skutterudite LaPt4Ge12: calculated and measured properties

### Debye temperature
| source | value | notes |
|---|---|---|
| r²SCAN | 202 K | calculated |
| expt. | 209 K | - |